Calculated properties

At the r2SCAN level, ZrSi2N4 [P21/m] shows an average volume per atom of 12.4 Å³/atom.
At the SevenNet-l3i5 (machine-learned potential) level, Y3CH5 [P-62m] shows an average volume per atom of 12.5 Å³/atom.